First-principles data

LAK on r2SCAN geometries gives an In atom (bonded to 6 O at 2.13 to 2.33 Å) in amorphous In-Ga-Zn oxide (In:Ga:Zn = 2:1:1) (defect-free, quenched sample 5) (remark: such values missed their lab check, which had only other elements; a learned potential made the glass) a quadrupole coupling C_Q of ¹¹⁵In of -133 MHz.

r2SCAN meta-GGA gives an In atom (bonded to 5 O at 2.10 to 2.19 Å) in amorphous indium gallium zinc oxide with an atomic ratio of In:Ga:Zn = 10:1:1 (undefected host, quenched structure no. 3) (remark: such values missed their lab check, which had only other elements; a learned potential made the glass) a quadrupole coupling C_Q of ¹¹⁵In of 88 MHz and a field-gradient asymmetry η of 0.49.

LAK on r2SCAN geometries gives an In atom (with a share of the trapped electrons; neighbours O at 2.18, 2.23, 2.27, 2.29 and 2.42 Å; nearest metal Ga at 2.64 Å; 2.75 Å from the defect) at interstitial H (charge -1; as a hydroxyl; nearest metals Zn at 2.3 Å, Ga at 2.4 Å, Ga at 2.4 Å, In at 2.8 Å and In at 2.9 Å) in amorphous indium gallium zinc oxide with an atomic ratio of In:Ga:Zn = 2:2:1 (remark: such values missed their lab check, which had only other elements; a learned potential made the glass; it may ionize in a larger cell; metals trap two of the electrons, and in HSE06 such forms are almost never as stable as charge +1) a quadrupole coupling C_Q of ¹¹⁵In of -294 MHz and a field-gradient asymmetry η of 0.27.

r2SCAN with semicore states predicts that an In atom (bonded to 5 O at 2.07 to 2.24 Å) in InGaZnO4 in a low-density amorphous state at 5.24 g/cm³ (undefected host, quenched structure no. 7) (remark: such values missed their lab check, which had only other elements; a learned potential made the glass) has a quadrupole coupling C_Q of ¹¹⁵In of 219 MHz.

r2SCAN meta-GGA predicts that an In atom (bonded to 6 O; 2.79 Å from the defect) at interstitial H (charge -1; as a hydroxyl; nearest metals In at 2.6 Å, In at 2.6 Å, Zn at 2.7 Å, In at 2.8 Å and In at 2.8 Å) in amorphous indium gallium zinc oxide with an atomic ratio of In:Ga:Zn = 4:1:1 (remark: such values missed their lab check, which had only other elements; a learned potential made the glass; metals trap two of the electrons, and in HSE06 such forms are almost never as stable as charge +1) has a quadrupole coupling C_Q of ¹¹⁵In of -111 MHz and a field-gradient asymmetry η of 0.80.

HSE06 on r2SCAN geometries predicts that an In atom (neighbours O at 2.07, 2.10, 2.12, 2.26 and 2.36 Å; H at 1.87 Å; nearest metal Ga at 3.04 Å; 1.87 Å from the defect) at interstitial H (charge -1; as H on metal; nearest metals In at 1.9 Å, In at 2.0 Å, In at 2.4 Å, Ga at 2.7 Å and Ga at 3.2 Å) in amorphous ternary oxide containing indium and gallium in a mole ratio of 2 to 1 (remark: such values missed their lab check, which had only other elements; a learned potential made the glass; usually not the lowest form at this charge) has a quadrupole coupling C_Q of ¹¹⁵In of 126 MHz and a field-gradient asymmetry η of 0.60.

r2SCAN meta-GGA predicts that an In atom (bonded to 6 O; 3.24 Å from the defect) at interstitial H (charge -1; as H on metal; nearest metals Zn at 1.6 Å, Zn at 2.0 Å, Ga at 2.5 Å, In at 3.2 Å and In at 3.2 Å) in amorphous indium gallium zinc oxide with an atomic ratio of In:Ga:Zn = 4:2:3 (remark: such values missed their lab check, which had only other elements; a learned potential made the glass; usually not the lowest form at this charge) has a quadrupole coupling C_Q of ¹¹⁵In of 108 MHz and a field-gradient asymmetry η of 0.76.

r2SCAN meta-GGA gives an In atom (bonded to 6 O; 3.20 Å from the defect) at an O vacancy (charge +2; the missing O was bonded to 1 In and 2 Ga; nearest metals Ga at 1.8 Å, In at 2.3 Å, Ga at 2.7 Å, Ga at 2.8 Å and In at 3.2 Å) in amorphous ternary oxide containing indium and gallium in a mole ratio of 1 to 1 (remark: such values missed their lab check, which had only other elements; a learned potential made the glass; includes a lasting rearrangement of the glass) a quadrupole coupling C_Q of ¹¹⁵In of 157 MHz and a field-gradient asymmetry η of 0.75.